Simulation summary

## tetragonal Al₂ZnNb(212) (#123)
r²SCAN results
work function: 4.34 eV

## tetragonal In₂TeSe₂ (#109)
r2SCAN+rVV10 results
volume: 33.9 Å³ per atom

## orthorhombic AlLiRb₂As₂ (#72)
HSE06+D3 results
magnetic moment: 0.00 μB per atom

## Ta16Ru7 (I4/mmm)
r²SCAN results
density: 15.66 g/cm³
energy above competing phases: 38 meV/atom
cohesive energy: 7.75 eV/atom
states at Fermi level: 0.45 per eV per atom

## rhombohedral Pt₄Tc (#166)
r²SCAN results
shear modulus: 76 GPa
Young's modulus: 210 GPa

## tetragonal Ir₂PtO₆ (#136)
r²SCAN results
volume: 10.7 Å³ per atom

## monoclinic Zr₃O₃N₂ (#8)
r²SCAN results
bulk modulus: 188 GPa

## rhombohedral Al₁₂Ba₇O₂₅ (#160)
HSE results
formation energy: -3.08 eV per atom

## monoclinic RhCd₁₄Na₃Te₁₆ (#5)
r2SCAN+rVV10 results
calculated band gap: 0.44 eV

## HfGe2MoTe3O2F16 (C2)
r2SCAN+rVV10 results
volume: 15.2 Å³ per atom

## trigonal CoAs₂O₆ (#162)
r2SCAN+U results
formation energy: -1.44 eV per atom

## tetragonal ordered BeGe₀.₅Si₀.₅N₂ (#121)
r²SCAN results
formation energy: -1.06 eV per atom

## hexagonal BeAu₂Pt₃Mg₃ (#189)
r²SCAN results
density: 12.76 g/cm³
cohesive energy: 4.37 eV/atom
states at Fermi level: 0.256 per eV per atom

## monoclinic Ga₁₆In₈AsN₂₃(13-1) (#6)
r²SCAN results
surface energy: 1.51 J/m²

## tetragonal Al₂RuLi (#123)
r²SCAN results
magnetic moment: 0.00 μB per atom

## monoclinic Co₂₄CsGe₂₆ (#6)
r²SCAN results
volume: 15.6 Å³ per atom

## hexagonal VSe (#194), no spin
r2SCAN+rVV10 results
formation energy: -0.60 eV per atom

## rhombohedral Pt₇MgLu₆(21-30) (#148)
r²SCAN results
surface energy: 1.36 J/m²

## monoclinic Al₃₄N₃₆H₆ (#8)
r²SCAN results
density: 3.13 g/cm³
energy above competing phases: 25 meV/atom
cohesive energy: 5.53 eV/atom

## monoclinic CdLi₄Ge₂Te₃Se₄ (#5)
r2SCAN+rVV10 results
formation energy: -0.76 eV per atom

## cubic Os₂Pb₂O₇ (#227)
r²SCAN results
volume: 13.0 Å³ per atom

## Mg3In2AlP3Se3 (Pmn21)
r2SCAN+rVV10, without spin-orbit coupling, over all directions results
electron effective mass: 0.19 electron masses

## triclinic PtTb₆I₁₀ (#2)
r2SCAN+rVV10 results
remark: 4f moments left out
magnetic moment: 0.00 μB per atom

## Os2TiSn (Fm-3m)
HSE results
calculated least direct gap: 1.36 eV
calculated band gap with spin-orbit coupling: 0.68 eV